Within WC, Ge2Ga2Te5 in P-3m1 is found to have a mean density of states in a window of roughly ±0.2 eV centred on E_F of 0.373 states/eV per atom.

fluorite IrO2 was studied in r2SCAN+D3(BJ), where its mean density of states in a window of roughly ±0.2 eV centred on E_F equals 0.456 states/eV per atom, its mean Fermi speed equals 4.683 10⁵ m/s and its total energy with respect to the rutile-type structure equals 460.4 meV/atom.

Within PBE+D3(BJ), Bi1 Sb1 Tl2 in P4/mmm, tetragonal is found to have a mean density of states in a window of roughly ±0.2 eV centred on E_F of 0.467 states/eV per atom.

Au5 Zn1 in R32, rhombohedral was studied in DFT-LDA, where its mean density of states in a window of roughly ±0.2 eV centred on E_F equals 0.283 states/eV per atom.

SbNbSe2Te2 in P-6m2 (on the lattice of AsNbSe2Te2) was studied in PBE+D3(BJ), where its mean density of states in a window of roughly ±0.2 eV centred on E_F equals 0.673 states/eV per atom.

Within WC, C54 TiSi2 in Fddd, orthorhombic (at 1.5 GPa) is found to have a mean density of states in a window of roughly ±0.2 eV centred on E_F of 0.361 states/eV per atom.

Within DFT-LDA, GeSi2C2Sn in P3m1 is found to have a mean density of states in a window of roughly ±0.2 eV centred on E_F of 0.324 states/eV per atom.

Fe2PtPd in P4/mmm (-1% biaxial strain in the (100) plane) was studied in optB86b-vdW, where its mean density of states in a window of roughly ±0.2 eV centred on E_F equals 0.642 states/eV per atom, its mean Fermi speed equals 4.106 10⁵ m/s, its DOS spin polarization near E_F equals -50.82 %, its largest single-site spin moment (m_max) equals 2.846 μB, its E_strained − E_unstrained equals 2.368 meV/atom and its avg. in-plane stress (+ = tension) equals -2.813 GPa.

Within PBE+rVV10L, Hf2 S3 Se3 Ta1 in P3m1, trigonal (-3.6% biaxial strain in the (0001) plane, other dimensions held) is found to have a mean density of states in a window of roughly ±0.2 eV centred on E_F of 0.310 states/eV per atom.

YbSnWO6 in P4mm was studied in GGA-PBEsol (remark: 4f levels left out), where its mean density of states in a window of roughly ±0.2 eV centred on E_F equals 0.701 states/eV per atom.

Within GGA-PBEsol, C2 Si1 Ta1 in R3m, rhombohedral (on the lattice of TiSiC2) is found to have a mean density of states in a window of roughly ±0.2 eV centred on E_F of 0.358 states/eV per atom, a mean Fermi speed of 3.994 10⁵ m/s, an isotropic shear modulus μ (Hill approximation) of 92.03 GPa, a Hill Young's modulus E_H of 246.2 GPa, a single-crystal elastic constant C11 of 435.7 GPa and a single-crystal elastic constant C12 of 160.1 GPa.

Within GFN1-xTB (tight binding), ordered Sn0.125Ge0.625Si0.25 in R3m, rhombohedral (at 3 GPa) is found to have a mean density of states in a window of roughly ±0.2 eV centred on E_F of 0.066 states/eV per atom.

RuB4 in Pnnm was studied in DFT-LDA, where its mean density of states in a window of roughly ±0.2 eV centred on E_F equals 0.250 states/eV per atom.

Ag1 Ni1 in Cmmm, orthorhombic was studied in revPBE (remark: doubtful), where its mean density of states in a window of roughly ±0.2 eV centred on E_F equals 0.987 states/eV per atom and its DOS spin polarization near E_F equals -46.58 %.

Within revPBE, Pt2 Re3 V3 in P-6m2, hexagonal (on the lattice of Re3Mn3Pt2) is found to have a mean density of states in a window of roughly ±0.2 eV centred on E_F of 1.093 states/eV per atom.

As2 Ge1 S2 Te2 in R-3m, rhombohedral was studied in rev-vdW-DF2 (remark: doubtful), where its mean density of states in a window of roughly ±0.2 eV centred on E_F equals 0.080 states/eV per atom.

Within r2SCAN meta-GGA, AuGaSe2 in P3m1 is found to have a mean density of states in a window of roughly ±0.2 eV centred on E_F of 0.285 states/eV per atom and a mean Fermi speed of 2.605 10⁵ m/s.

hcp Pd in P63/mmc was studied in GGA-PBE, where its mean density of states in a window of roughly ±0.2 eV centred on E_F equals 2.458 states/eV per atom and its mean Fermi speed equals 2.133 10⁵ m/s.

Within PW91, Mn2 Ni5 Pt1 in Cmmm, orthorhombic is found to have a mean density of states in a window of roughly ±0.2 eV centred on E_F of 0.898 states/eV per atom, a DOS spin polarization near E_F of 5.46 % and a largest single-site spin moment (m_max) of 3.331 μB.

Within PW91, Na2 O4 Ta1 Zn1 in P-6m2, hexagonal is found to have a mean density of states in a window of roughly ±0.2 eV centred on E_F of 0.131 states/eV per atom.

Fe2 Ni1 Pd1 in P4/mmm, tetragonal (+3% biaxial strain in the (001) plane) was studied in vdW-DF-C09, where its mean density of states in a window of roughly ±0.2 eV centred on E_F equals 0.698 states/eV per atom, its mean Fermi speed equals 4.353 10⁵ m/s, its DOS spin polarization near E_F equals -57.17 % and its largest single-site spin moment (m_max) equals 2.821 μB.

Within GGA-PBEsol, C2 N2 Nb3 V1 in Cm, monoclinic is found to have a mean density of states in a window of roughly ±0.2 eV centred on E_F of 0.571 states/eV per atom.

Ni1 P1 V1 in F-43m, cubic (+3.6% shear strain between [001] and [110]) was studied in DFT-LDA, where its mean density of states in a window of roughly ±0.2 eV centred on E_F equals 0.888 states/eV per atom, its mean Fermi speed equals 1.781 10⁵ m/s, its DOS spin polarization near E_F equals 56.28 % and its largest single-site spin moment (m_max) equals 1.423 μB.

Within GGA-PBEsol, NbTiV2Si4 in Pmmm is found to have a mean density of states in a window of roughly ±0.2 eV centred on E_F of 0.670 states/eV per atom.